DFT results

## SiC(110) [F-43m]/BaSnF6(11-20) heterojunction
r2SCAN+rVV10 with HSE06 band edges results
valence offset (film less substrate): 5.72 eV
conduction offset (film less substrate): 0.19 eV

## ZnGeAs2(101)/hexagonal MoS2(0001) heterojunction
r2SCAN+rVV10 with HSE06 band edges results
valence offset (film less substrate): 0.72 eV
conduction offset (film less substrate): 0.29 eV

## MoO3(100)/MgO(100) heterojunction
r2SCAN+rVV10 with HSE06 band edges results
valence offset (film less substrate): -1.49 eV
conduction offset (film less substrate): -4.97 eV

## P42/mnm SnO2(101) on P-3m1 TiS2(0001)
r2SCAN+rVV10 with HSE06 band edges results
valence offset (film less substrate): -1.88 eV
conduction offset (film less substrate): 0.35 eV